Simulation summary

* orthorhombic dinickel silicide, under uniaxial strain of +1% in the [001] direction, other dimensions fixed: PET-OMAD-S (machine-learned potential) energy relative to the unstrained cell 1.122 meV/atom, uniaxial stress, positive in tension 3.326 GPa